Ba3Cu3Zn8 (space group Immm) / r2SCAN meta-GGA / reflectivity for light of wavelength 450 nm: 51 % / reflectivity for light of wavelength 550 nm: 50 % / reflectivity for light of wavelength 633 nm: 57 % / reflectivity for light of wavelength 650 nm: 58 %
C4H16Cl6N2Ti (space group Pnnm) / HSE06 hybrid DFT / calculated minimum vertical gap between the valence and conduction bands: 3.60 eV / calculated band gap in the presence of spin-orbit coupling: 3.59 eV
BiAuTe2 (space group R-3m) / r2SCAN+rVV10 / Bi 6s electron count per atom (filled states): 2.0 / centroid of the occupied Bi 6s PDOS (E_VBM = 0): -10.49 eV / Bi 6p electron count per atom (filled states): 2.5 / Au 5d electron count per atom (filled states): 9.8 / centroid of the occupied Au 5d PDOS (E_VBM = 0): -2.81 eV / Te 5s electron count per atom (filled states): 1.8
BaAg2GeF8 (space group P2/m) / r2SCAN meta-GGA / average Bader charge of Ag: 0.80 e / average Bader charge of Ba: 1.73 e / average Bader charge of Ge: 2.79 e / average Bader charge of F: -0.77 e
Sc2TaPt9 (space group P4/mmm) / r2SCAN meta-GGA / incompressibility: 237 GPa
Nb6Mo5Pd (space group Immm) / r2SCAN meta-GGA / main component V_zz of the EFG tensor at Pd: 1.62 ×10²¹ V/m² / (V_xx − V_yy)/V_zz at the Pd site: 0.06 / magnitude of the Pd quadrupole coupling constant: 25.9 MHz / highest ν_NQR(Pd): 7.76 MHz
Cs2Sr3Cl8 (space group C2/m) / r2SCAN+rVV10 / b-axis electron effective mass: 0.46 m_0 / effective electron mass at 21° to the c direction: 0.51 m_0 / effective mass of electrons at an angle of 14° to [101]: 0.54 m_0
CuAg8Ga2 (space group C2/m) / r2SCAN meta-GGA / main component V_zz of the EFG tensor at Cu: 0.55 ×10²¹ V/m² / (V_xx − V_yy)/V_zz at the Cu site: 0.42 / magnitude of the Cu quadrupole coupling constant: 2.94 MHz / highest ν_NQR(Cu): 1.51 MHz / main component V_zz of the EFG tensor at Ga: -2.26 ×10²¹ V/m² / (V_xx − V_yy)/V_zz at the Ga site: 0.07